With r2SCAN+D3(BJ), we obtain for gamma′-GaSe (under biaxial strain of -1.5% in the (0001) plane) an E_strained − E_unstrained of 4.528 meV per atom and an average in-plane normal stress (+ tensile, − compressive) of -1.956 GPa.
Calculations on Al6PAs2Sb3 (space group P3m1) (under biaxial strain of -1.5% in the (0001) plane) with PET-OMat-S (machine-learned potential) yield an E_strained − E_unstrained of 4.687 meV per atom and an average in-plane normal stress (+ tensile, − compressive) of -1.926 GPa.
Calculations on ordered Si0.5Sn0.25Ge0.25 (space group Cc) ([001] axis strained uniaxially by +1%) with SevenNet-0 (machine-learned potential) yield an E_strained − E_unstrained of 0.500 meV per atom and a uniaxial stress (tension positive) of 0.653 GPa.
With r2SCAN+rVV10, we obtain for AlB2N3 (space group Cm) (-1% biaxial strain in the (001) plane) an E_strained − E_unstrained of 3.311 meV per atom and an average in-plane normal stress (+ tensile, − compressive) of -5.852 GPa.
With DFT-PBEsol, we obtain for CsRbLi2I4 (space group Imm2) (under biaxial strain of +2% in the (100) plane, other dimensions fixed) an E_strained − E_unstrained of 2.801 meV per atom and an average in-plane normal stress (+ tensile, − compressive) of 0.539 GPa.
With MS-B86bl, we obtain for CaPtPb2O6 (space group Cmmm) ([100] axis strained uniaxially by +1.5%) an E_strained − E_unstrained of 1.453 meV per atom and a uniaxial stress (tension positive) of 2.272 GPa.
With PBE0, we obtain for SiC (space group C2/m) ([100] axis strained uniaxially by -2.4%) an E_strained − E_unstrained of 8.790 meV per atom and a uniaxial stress (tension positive) of -11.00 GPa.
With Stillinger-Weber (force field), we obtain for ordered ZnS0.25Se0.75 (space group P3m1) (under biaxial strain of -0.5% in the (0001) plane) an E_strained − E_unstrained of 0.426 meV per atom and an average in-plane normal stress (+ tensile, − compressive) of -0.627 GPa.
With DFT (LDA), we obtain for InGaSb2 (space group P-4m2) (+3.6% shear strain between [110] and [001]) an E_strained − E_unstrained of 3.884 meV per atom and a tangential stress of 1.148 GPa.
Calculations on Cd3HgSb4As4 (space group R3m) (+3% biaxial strain in the (0001) plane) with r2SCAN-L (remark: doubtful) yield an E_strained − E_unstrained of 8.073 meV per atom.
With PET-OMat-S+D3(BJ) (machine-learned potential), we obtain for rutile SnO2 (under biaxial strain of +1.5% in the (100) plane, other dimensions fixed) an E_strained − E_unstrained of 7.130 meV per atom and an average in-plane normal stress (+ tensile, − compressive) of 5.991 GPa.
Calculations on LiAg2SbS4 (space group I-4) ([110] axis strained uniaxially by -0.5%) with DFT-PBEsol yield an E_strained − E_unstrained of 0.082 meV per atom and a uniaxial stress (tension positive) of -0.231 GPa.
With DFT (r2SCAN), we obtain for CsLiSnBr4Cl2 (space group C2) (under biaxial strain of -1% in the (001) plane) an E_strained − E_unstrained of 0.540 meV per atom and an average in-plane normal stress (+ tensile, − compressive) of -0.244 GPa.
Calculations on Zn3SSeTe (space group Cm) (+1.12% [001]/[010] shear strain) with CHGNet 0.3.0 (machine-learned potential) yield an E_strained − E_unstrained of 0.211 meV per atom and a tangential stress of 0.222 GPa.
With PET-OMat-S+D3(BJ) (machine-learned potential), we obtain for MoSTe (space group Cm) (-1.5% uniaxial strain along [010]) an E_strained − E_unstrained of 2.183 meV per atom and a uniaxial stress (tension positive) of -2.280 GPa.
With Hartree-Fock, we obtain for SrTa2O6 (space group C2/m) (+3.6% [100]/[010] shear strain) an E_strained − E_unstrained of 3.441 meV per atom and a tangential stress of 2.034 GPa.